First-principles data

Crystal & Case & Method & Remark & Result \\
\hline
the aqueous conversion of [Zr(C2H3O2)2(H2O)4]²⁺ (dodecahedral, singlet, ligand bound by 4 carboxyl O) to [Zr(C2H3O2)2(H2O)5]²⁺ (tricapped trigonal prismatic, singlet, ligand bound by 4 carboxyl O) & balanced by liquid water; ligand, in any protonation state: acetate & LC-ωPBE-D3(BJ)/SMD//B3LYP-D4 with no outer waters & not checked against measurements & ΔG⦵ at 25 °C 21.8 kJ/mol \\
aqueous reaction Si(OH)3-NHSiH3 + F⁻ (Si–N cleavage, SiN_x cluster model) & extra explicit waters: 2, etchant: 1 M, mechanism: associative & r²SCAN-D4/SMD//B3LYP-D4 & this method missed its lab check & ΔG of the product complex vs. separated reactants (25 °C) -22.7 kJ/mol \\